formula	space group	system	method	remark	result
CaPtP (11-20)	P6_3/mmc	t_film = 8.0 Å	DFT-PBEsol	-	density of states within about 0.2 eV of the Fermi level 0.705 states/eV per atom
BaCu2O3	Cmmm	neutral interstitial Cu, 36-atom supercell, referenced to the pure elements	DFT-PBEsol	-	defect formation energy 0.82 eV
La3Co2Ge4	C2/m	-	BEEF-vdW	-	calculated band gap 0.00 eV
Li4SnPbS4Se2	Cm	-	DFT-r2SCAN	-	volume 23.8 Å³/atom
Mn2CoZn	P4mm	-	DFT-PBEsol	doubtful	volume 11.4 Å³/atom
Al4PAsSb2 (010)	Cm	t_film = 10.4 Å	HSEsol	-	calculated band gap 1.22 eV
VNbO4 (110)	C2/m	t_film = 11.0 Å	DFT-HSE06	-	electron affinity 3.43 eV
InAl3AsSb3 (010)	Cm	t_film = 6.5 Å	DFT-r2SCAN	-	calculated smallest direct gap 0.499 eV
MgScCu2 (110)	Fm-3m	t_film = 4.5 Å	DFT-r2SCAN	-	density of states within about 0.2 eV of the Fermi level 1.008 states/eV per atom
Cd2Hg2SeTe3	Pm	-	DFT-r2SCAN	-	lattice constant a 7.901 Å; lattice constant b 4.583 Å; lattice constant c 7.923 Å; β of the conventional cell 109.4 °
KH4MnO2Cl3	P-1	neutral interstitial O, 44-atom simulation cell	DFT-HSE06	-	calculated widest gap near the Fermi level 4.679 eV; calculated gap between filled and empty levels 4.679 eV; net spin moment of the cell 20 μB; largest spin moment on one atom 4.589 μB
Mg2RhIn3	Pmma	neutral Mg interstitial, 24-atom cell, from the pure elements	DFT-PBEsol	-	defect formation energy 1.43 eV